[PBEsol] kappa-Mo4O3Zr9, hafnium at the zirconium position (14-fold site), 1 in 18: energy of substitution = -0.01 eV
[PBEsol] Ge3Sn (space group P-1), indium at the tin position (next to 2 Ge and 2 Sn), 1 in 8: energy of substitution = 0.16 eV
[WC] B6Y (space group Pm-3m), barium at the yttrium position, 1 in 4 (remark: doubtful: it includes the strain energy of another functional's geometry): energy of substitution = -0.12 eV
[HSE06] Ga2Mg5Zn (space group P63/mmc), indium at the zinc position, 1 in 6: energy of substitution = 0.33 eV
[HSE06] C3Sc4 (space group I-43d), strontium at the scandium position, 1 in 16 (remark: doubtful: it includes the strain energy of another functional's geometry): energy of substitution = 4.27 eV
[PET-OMat-S (machine-learned potential)] NaPbIrH6 (space group F-43m), Ni substituting for Ir, 1 in 4: energy of substitution = 2.10 eV
[HSE06] Ga4In4PSb7 (space group Pm), silicon at the gallium position (site 1 of 4), 1 in 8 (remark: doubtful: it includes the strain energy of another functional's geometry): energy of substitution = 1.62 eV
[PET-OMat-S (machine-learned potential)] In3La3RhSi2 (space group P31m), tin at the indium position, 1 in 9: energy of substitution = -0.05 eV
[r²SCAN+rVV10] eta-carbide-type Cu2OTi4, chromium at the titanium position (6-fold site), 1 in 16: energy of substitution = 1.27 eV
[PBEsol] As4Ga8P3Sb (space group Pm), tin at the arsenic position (site 2 of 4), 1 in 8: energy of substitution = 1.43 eV
[r²SCAN+D3(BJ)] 2H delafossite AgAlO2, rhenium at the aluminum position, 1 in 8: energy of substitution = 6.94 eV
[PBEsol] CsFH (space group C2/m), potassium at the cesium position, 1 in 8: energy of substitution = 0.05 eV
[PBEsol] GeInPd4Pt (space group P4/mmm), cobalt at the platinum position, 1 in 4: energy of substitution = 1.31 eV
[r2SCAN] Fe4Si3Ti (space group P4/mmm), arsenic at the silicon position (site 1 of 3), 1 in 12: energy of substitution = 2.33 eV
[r²SCAN+SOC] Ir2PdY4 (space group R-3m), lutetium at the yttrium position (7-fold site), 1 in 16: energy of substitution = -0.18 eV
[r²SCAN+SOC] Ca5Mg4Sr (space group P4/mmm), hafnium at the calcium position (site 2 of 3), 1 in 20 (remark: doubtful: it includes the strain energy of another functional's geometry): energy of substitution = 1.85 eV
[MS1] hexagonal InGaO3 (space group P63/mmc), V substituting for Ga, 1 in 6 (remark: doubtful: it includes the strain energy of another functional's geometry): energy of substitution = -1.05 eV
[SevenNet-l3i5+D3(BJ) (machine-learned potential)] HgMg3Te4 (space group P-43m), phosphorus at the tellurium position, 1 in 16: energy of substitution = 0.57 eV
[r2SCAN] C5Ti8 (space group R-3m), aluminum at the titanium position (3-fold site), 1 in 16: energy of substitution = 0.98 eV
[PBEsol] Hf3Si2 (space group P4/mbm), zinc at the silicon position, 1 in 12: energy of substitution = 1.67 eV
[MACE-MPA-0 (machine-learned potential)] D022 Al3Ti (space group I4/mmm), lead at the aluminum position (site 1 of 2), 1 in 27: energy of substitution = 1.82 eV
[r²SCAN+SOC] InSc7 (space group Fm-3m), lutetium at the scandium position (next to 2 In and 10 Sc), 1 in 28: energy of substitution = 0.04 eV
[PET-OMat-S (machine-learned potential)] La2O5Pd2 (space group P42/m), indium at the palladium position, 1 in 8: energy of substitution = -0.68 eV
[LDA] CaGa2Mg (space group Fm-3m), zinc at the magnesium position, 1 in 8 (remark: doubtful: it includes the strain energy of another functional's geometry): energy of substitution = 0.55 eV
[r2SCAN] CuFePt2 (space group Pmmm), manganese at the iron position, 1 in 8: energy of substitution = -0.88 eV
[N12] LuZn12 (space group C2/m), gallium at the zinc position (10-fold site), 1 in 24 (remark: doubtful: it includes the strain energy of another functional's geometry): energy of substitution = 0.01 eV
[PBEsol] Ge3Si (space group Pmm2), arsenic at the germanium position (next to 4 Ge), 1 in 24: energy of substitution = 0.44 eV
[r²SCAN+rVV10] Sn3GeSi6 (space group R3m), In substituting for Sn (site 2 of 3), 1 in 12: energy of substitution = 0.26 eV
[PET-OMat-S+D3(BJ) (machine-learned potential)] S2Se2SnTi (space group P-3m1), niobium at the titanium position, 1 in 4: energy of substitution = 1.02 eV
[r2SCAN] HfZr4C2N3 (space group I4mm), Ta substituting for Zr (site 3 of 4), 1 in 20: energy of substitution = 0.69 eV
[PET-OMat-S (machine-learned potential)] FeGe8Y4 (space group Pmm2), silicon at the germanium position (site 1 of 8), 1 in 16: energy of substitution = 0.30 eV
[r2SCAN] hexagonal graphite (C), sulfur at a substitutional site (site 1 of 2), 1 in 48 (remark: doubtful: it includes the strain energy of another functional's geometry): energy of substitution = 5.52 eV